Computed values

Compound, Symmetry, Theory, Total magnetic moment per atom [μB per atom]
Hf7Ti2P, P-6m2, DFT (r2SCAN), 0.00
Li7Ag5Se6, P-4m2, DFT (r2SCAN), 0.00
ScOF, Pca21, HSE06+D3, 0.00
Hg2ScBr5, C2/m, r2SCAN+D4, 0.00